Computed values

Calculations on GaCl3 adsorbed on a full inhibitor layer of aniline (bound by aniline → C6H6N* + ½ H2; 4.5 per nm²) on clean TiN(100) surface (cell footprint 1.78 nm²) with r²SCAN+rVV10 (remark: not checked against measurements; its electronic state is in doubt) yield an adsorption energy of the intact molecule, negative when bound of -0.96 eV. With rev-vdW-DF2//r²SCAN+rVV10, we obtain for tricarbonyl(2,3-dimethylbutadiene)ruthenium adsorbed on F-terminated amorphous HfO2 (6.7 F nm⁻²) (cell footprint 1.19 nm²) (remark: not checked against measurements; one patch of a glass that a learned potential made; the slab has a lower form) an adsorption energy of the intact molecule, negative when bound of -0.91 eV. With rev-vdW-DF2//r²SCAN+rVV10, we obtain for HfCl4 adsorbed on a full inhibitor layer of butanal (bound by butanal → C4H7O* + ½ H2; 4.0 per nm²) on bare W(110) surface (cell footprint 1.48 nm²) (remark: not checked against measurements) an adsorption energy of the intact molecule, negative when bound of -0.34 eV. With rev-vdW-DF2//r²SCAN+rVV10, we obtain for bis(ethylcyclopentadienyl)ruthenium adsorbed on a full inhibitor layer of FC6H4NH2 (bound by FC6H4NH2 → C6H5NF* + ½ H2; 2.5 per nm²) on bare Ru(0001) surface (cell footprint 1.57 nm²) (remark: not checked against measurements) an adsorption energy of the intact molecule, negative when bound of -0.75 eV. Calculations on MoO2Cl2 adsorbed on a full inhibitor layer of benzoic acid (bound by PhCOOH + OH* → C7H5O2* + H2O; 3.4 per nm²), less one molecule per cell, on OH-terminated amorphous SiO2 (4.1 OH nm⁻²) (cell footprint 1.45 nm²) with HSE06-D3(BJ)//r²SCAN+rVV10 (remark: not checked against measurements; one patch of a glass that a learned potential made; the slab has a lower form) yield an adsorption energy of the intact molecule, negative when bound of -1.07 eV. With r²SCAN+rVV10, we obtain for bis(ethylcyclopentadienyl)ruthenium adsorbed on a full inhibitor layer of 1,2,4-triazole (bound by triazole → C2H2N3* + ½ H2; 5.4 per nm²), less one molecule per cell, on bare Cu(111) surface (cell footprint 1.48 nm²) (remark: not checked against measurements) an adsorption energy of the intact molecule, negative when bound of -0.76 eV.